Q: What does PET-OMAD-S (machine-learned potential) give for trigonal Hg3STe2 [#156] (uniaxially strained by +0.75% along [0001])?
A: The softest optical mode frequency at q = 0 (negative if unstable) is 14.22 cm⁻¹.

Q: What does rigid-ion Morse (force field) give for tetragonal Ca2ZrTiO6 [#87]?
A: The softest optical mode frequency at q = 0 (negative if unstable) is -138.5 cm⁻¹.

Q: What does GGA-PBE give for ZnSnN2 [R3m]?
A: The softest optical mode frequency at q = 0 (negative if unstable) is 92.26 cm⁻¹.

Task: estimate the PET-OMat-S (machine-learned potential) result for Cr3Si-type Mo3Pt.
Answer: softest optical mode frequency at q = 0 (negative if unstable) 88.85 cm⁻¹